DFT results

According to r2SCAN, Cr_i migration in titanium (Ti) (space group P63/mmc) has a magnetic moment of Cr (in the lowest state) of 0 μB, a relaxation volume (in the lowest state) of 13.6 Å³ and a shortest Cr-Ti distance (in the lowest state) of 1.93 Å.

At the PBEsol on r²SCAN geometries level, Cr migration by the interstitial mechanism in Zr (space group P63/mmc) shows a magnetic moment of Cr (in the lowest state) of 0 μB.

At the RPBE on r²SCAN geometries level, Cr migration by the vacancy mechanism in Nb2N (space group P-31m) (on Nb's site, paired with a vacancy of Nb) shows a magnetic moment of Cr (in the lowest state) of 1.80 μB.